Simulation summary

When hexafluorobutadiene adsorbed on α-cristobalite SiO2(101) with 4.9 Si-CH3 per nm² (molecular adsorption, coverage 0.61 nm⁻²) is calculated with HSE06-D3//r2SCAN+rVV10 (remark: not checked against measurements; at best metastable, as a reacted form is lower in r2SCAN+rVV10), the adsorption energy (negative if bound) is -0.28 eV. We ran r2SCAN+rVV10 on BF<sub>3</sub> on amorphous HfO<sub>2</sub> with 6.7 OH/nm² (molecular adsorption, coverage 0.84 nm⁻²) (remark: not checked against measurements; one small patch, and a learned potential made the glass; a bond of the surface opens) and found that its adsorption energy (negative if bound) is -2.00 eV. When F adatom on Ir(211) precovered with 16.4 B atoms per nm² (1.09 nm² surface supercell) is calculated with r2SCAN+rVV10//rev-vdW-DF2 (remark: the same calculation in rev-vdW-DF2 missed its lab check on clean surfaces), the adsorption energy (negative if bound) is -5.58 eV and the change in adsorption energy from the clean surface (positive if weaker) is -1.38 eV. We ran rev-vdW-DF2 on MeSH adsorbed on bare Ru(0001) (molecular adsorption, coverage 0.99 nm⁻²) (remark: the same calculation in r2SCAN+rVV10 missed its lab check; at best metastable, as a reacted form is lower in r2SCAN+rVV10) and found that its adsorption energy (negative if bound) is -1.60 eV. We ran r2SCAN+rVV10 on SF<sub>6</sub> adsorption on Si(100)-2×1 with a single F on each atom of every dimer (molecular adsorption, coverage 0.85 nm⁻²) (remark: not checked against measurements; at best metastable, as a reacted form is lower in r2SCAN+rVV10) and found that its adsorption energy (negative if bound) is -0.31 eV. We ran ωB97M-V//r2SCAN+rVV10 on HCl on the fluorinated α-Al<sub>2</sub>O<sub>3</sub> (0001) face with 5.1 on-top F and 5.1 bridging F per square nanometre (molecular adsorption, coverage 0.73 nm⁻²) (remark: not checked against measurements) and found that its adsorption energy (negative if bound) is -0.37 eV. We ran RPA@PBEsol//r2SCAN+rVV10 on the HfCl<sub>4</sub>/Si<sub>0.5</sub>Ge<sub>0.5</sub>(100) adsorption system, clean p(2×2) substrate with buckled dimers (molecular adsorption, coverage 0.82 nm⁻²) (remark: not checked against measurements; one random arrangement of the alloy) and found that its adsorption energy (negative if bound) is -1.35 eV. We ran r2SCAN+rVV10//rev-vdW-DF2 on BH<sub>2</sub>N(C(CH<sub>3</sub>)(NCH(CH<sub>3</sub>)<sub>2</sub>))(CH(CH<sub>3</sub>)<sub>2</sub>) on Cu(111) (remark: the same calculation in rev-vdW-DF2 missed its lab check) and found that its adsorption energy (negative if bound) is -1.63 eV and its formation energy (against BH3(g), NH3(g), CH4(g) and H2(g)) is 4.57 eV. We ran rev-vdW-DF2 on MoCl5 adsorbed on Mo(110) (remark: this method missed its lab check; some starts fell apart, so it may be short-lived) and found that its adsorption energy (negative if bound) is -6.33 eV and its formation energy (against Mo(s), HCl(g) and H2(g)) is -7.00 eV.